With DFT-LDA, we obtain for I substituting for Te in SbGaS2Te [Cc] (1 in 6) a total spin magnetic moment of the cell of 1 μ_B and a max. atomic spin moment m_s of 0.578 μ_B. With TPSS, we obtain for a carbon-on-nitrogen substitution in PNO [P32, #145] (x_C = 16.7%) a total spin magnetic moment of the cell of 1 μ_B and a max. atomic spin moment m_s of 0.378 μ_B. Calculations on a substitutional rhodium impurity in Ge [P-3m1, #164] (1-in-36 replacement) with B3PW91 (remark: doubtful: the k-mesh, or the interpolation on it, may be too coarse) yield a total spin magnetic moment of the cell of 1 μ_B and a max. atomic spin moment m_s of 0.034 μ_B. Calculations on an iridium-on-lead substitution in alpha-PbO (1-in-16 replacement) with DFT-LDA yield a total spin magnetic moment of the cell of 1 μ_B.